First-principles data

According to r2SCAN+rVV10, NiO2 (space group Pnnm) (no spin) has a formation energy per atom of -0.86 eV atom⁻¹. At the r2SCAN meta-GGA level, L10 CrPd (space group P4/mmm, no. 123) shows a formation energy per atom of -0.15 eV atom⁻¹. At the r2SCAN meta-GGA level, Mn₅Fe₂S₈ (space group Pm, no. 6) shows a formation energy per atom of -0.90 eV atom⁻¹. According to r2SCAN+rVV10, ThNI (space group Pmmn) has a formation energy per atom of -1.90 eV atom⁻¹.